DFT results

- 4H-SiC [P63mc], Be on Si's site next to F on C's site, 4H polytype, charge -1, on the C site with 4 Si at 1.89 Å and the Si site with 4 C at 1.89 to 1.90 Å, atom: Be with 3 C at 1.81 to 1.86 Å and 1 F at 1.93 Å, part of the defect: r2SCAN ΔSCF (remark: such values missed their lab check, which had only other elements; functionals differ on Be's initial-state shifts) initial-state part of the Be 1s shift (relative to Be on Si's site at charge -2) 0.95 eV, final-state (screening) part of the Be 1s shift (relative to Be on Si's site at charge -2) 0.37 eV